HSE06-D3(BJ)//r2SCAN+rVV10 run on (101)-oriented α-cristobalite SiO2 with 4.9 single surface silanol groups per square nanometer, etch step (*O)3Hf(OH) + HF(g) → (*O)3HfF + H2O(g) (HF replacing OH; Hf in place of the reacting Si atom), 1.63 nm² cell (remark: r2SCAN+rVV10 missed its lab check on barriers; a barrierless path may exist; a higher saddle may lie on the way; the saddle covers only a later part of the step; the saddle covers only part of the step) finished: ΔE‡_rev (adsorbed products → TS) = 0.07 eV
HSE06-D3(BJ)//r2SCAN+rVV10 with a ωB97M-V cluster correction run on otherwise H-terminated Si0.5Ge0.5(001)-(2×1), coherently strained to Si (−2.0% strain), reaction Ge2H6(g) → GeH3* + GeH3* (dissociative adsorption) at the two atoms of one dimer (bare Ge and bare Ge), 2.36 nm² cell (remark: r2SCAN+rVV10 missed its lab check on barriers; one random arrangement of the alloy; other bonds change too; the product isn't quite the equation's) finished: activation energy for the back reaction = 1.43 eV
HSE06-D3(BJ)//r2SCAN+rVV10 run on H-covered Si(001)-(2×1) with rebonded SB step edges, apart from the reacting sites, reaction Ge2H6(g) → GeH3* + GeH3* (dissociative adsorption) at two neighbouring rebonded atoms at a step's foot (bare Si and bare Si), 4.73 nm² cell (remark: r2SCAN+rVV10 missed its lab check on barriers; other bonds change too; the product isn't quite the equation's) finished: activation energy for the back reaction = 1.38 eV
HSE06 run on N_2O≡Si dangling bond near the Si(001)/Si4O5N2 interface, 4.1 Å into the amorphous Si4O5N2 from interface 1, total charge 0, reaction: Si-F + H2O → Si-OH + HF (remark: one path at one site in one model; an end point may not be fully relaxed; the products have a lower arrangement; not checked against measurements) finished: barrier height for the reverse reaction = 0.87 eV, E_FS − E_IS = 0.85 eV
r²SCAN run on a Si dangling bond (backed by two Si and one O) near the interface of SiO2 on Si(001), 1.2 Å into the Si from interface 1, total charge 0, reaction: Si-H + H2O → Si-OH + H2 (remark: one path at one site in one model; the products have a lower arrangement; not checked against measurements) finished: barrier height for the reverse reaction = 1.13 eV, E_FS − E_IS = 0.19 eV
ωB97M-V//r2SCAN+rVV10 run on fluorinated (-111)-oriented slab of monoclinic HfO2 with 18.3 × 10¹⁴ fluorine atoms per cm², etch step *HfF5 + HCl(g) → *HfF5-Cl + H (on 1 F) (HCl splitting its H-Cl bond), 1.31 nm² cell (remark: not checked against measurements; other bonds change too; the product isn't quite the equation's; the surface is metastable, as it has a lower form) finished: energy barrier for the back reaction = 0.68 eV